Calculated properties

We ran r2SCAN on a 2D form of Al6TeS2Se3 (remark: doubtful) and found that its E_vac − E_CBM is 3.70 eV. We ran MACE-MPA-0 (machine-learned potential) on Cu2TlSe2 (I4/mmm, tetragonal) and found that its atomic volume is 21.7 Å3/atom.